compound, system, functional, remark, "oxygen partial atomic charge (IAO scheme, ground state) [e]"
(110)Si/SiO2 structure (model no. 2), O atom (bonded to 2 Si at 1.64 Å with an angle of 128°; 3.6 Å from the defect's centre; 3.1 Å into the amorphous SiO2 from the interface) at a Si dangling bond (backed by three O) (charge 0; spin moment 1 μB; 3.5 Å into the amorphous SiO2 from the interface) in a stack, HSE06 hybrid DFT, one small model of the interface, -0.91
HfO2/SiO2/(001) Si heterostructure, O atom (bonded to 2 Si at 1.65 to 1.66 Å with an angle of 138°; 2.3 Å from the defect's centre; 0.1 Å into the Si from the Si/SiO2 interface at the channel's upper face) at a Si dangling bond (backed by two Si and one O) with added Cl (charge 0; 0.2 Å into the Si from the Si/SiO2 interface at the channel's upper face) in a stack, HSE06 hybrid DFT, one small model of the interface, -0.89
nitrogen-containing SiO2 on the ±(0001) surfaces of 4H-SiC, "O atom (bonded to 1 H at 1.03 Å, 1 C at 1.57 Å and 1 Si at 1.79 Å; bonded to the added H; 0.7 Å into the amorphous SiO2 from the interface at the C face (000-1) of 4H-SiC) at interstitial H (charge +1; 0.8 Å into the amorphous SiO2 from the interface at the C face (000-1) of 4H-SiC) in a stack", HSE06 hybrid DFT, one small model of the interface, -0.54